{"formula": "tetragonal PuPt2Si2", "sg": "No. 129", "case": "(100) slab, 8.4 Å film", "xc": "r2SCAN meta-GGA", "remark": "not the ground state", "density of states within about 0.2 eV of the Fermi level [states/eV per atom]": 0.673, "spin polarisation near the Fermi level [%]": 57.61, "largest spin moment on one atom [μB]": 5.170}
{"formula": "cubic Mg2RhAu", "sg": "No. 225", "xc": "DFT (PBEsol)", "density of states within about 0.2 eV of the Fermi level [states/eV per atom]": 0.486, "mean Fermi velocity [10⁵ m/s]": 5.982}
{"formula": "MnPt2Cu6", "sg": "C2/m", "case": "(100) surface, 15.8 Å film", "xc": "DFT-LDA", "remark": "not the ground state", "density of states within about 0.2 eV of the Fermi level [states/eV per atom]": 0.426, "spin polarisation near the Fermi level [%]": -9.07, "largest spin moment on one atom [μB]": 3.495}
{"formula": "tetragonal Sr2PdIn2Sn4", "sg": "No. 139", "xc": "r2SCAN meta-GGA", "density of states within about 0.2 eV of the Fermi level [states/eV per atom]": 0.515}
{"formula": "Sr2PtI", "sg": "P21/m", "case": "(001) surface, 9.0 Å film", "xc": "HSE06 hybrid DFT", "density of states within about 0.2 eV of the Fermi level [states/eV per atom]": 0.277}
{"formula": "hexagonal Cu3Sn2Bi", "sg": "No. 194", "case": "(10-10) slab, 7.3 Å film", "xc": "r2SCAN meta-GGA", "density of states within about 0.2 eV of the Fermi level [states/eV per atom]": 0.420}
{"formula": "tetragonal Sc3Ru2Au", "sg": "No. 123", "case": "(101) slab, 12.3 Å film", "xc": "r2SCAN+SOC", "density of states within about 0.2 eV of the Fermi level [states/eV per atom]": 0.491}
{"formula": "4H hexagonal silver", "case": "(11-20) slab, 5.7 Å film", "xc": "DFT (PBEsol)", "remark": "doubtful", "density of states within about 0.2 eV of the Fermi level [states/eV per atom]": 0.435}
{"formula": "trigonal Zr3MoAl2N2", "sg": "No. 156", "case": "(11-20) slab, 4.8 Å film", "xc": "r2SCAN+D3(BJ)-ATM", "density of states within about 0.2 eV of the Fermi level [states/eV per atom]": 0.526}
{"formula": "tetragonal WCrB2", "sg": "No. 109", "case": "(100) slab, 4.5 Å film", "xc": "DFT (PBEsol)", "density of states within about 0.2 eV of the Fermi level [states/eV per atom]": 0.709, "spin polarisation near the Fermi level [%]": -3.39, "largest spin moment on one atom [μB]": 0.986}
{"formula": "hexagonal Zr3Pt2AuAl3", "sg": "No. 189", "case": "(10-10) slab, 5.9 Å film", "xc": "SOGGA", "density of states within about 0.2 eV of the Fermi level [states/eV per atom]": 0.704}
{"formula": "nickel monosilicide", "case": "(001) slab, about 8 Å thick, with Co for the outermost Ni", "xc": "r2SCAN meta-GGA", "density of states within about 0.2 eV of the Fermi level [states/eV per atom]": 0.387}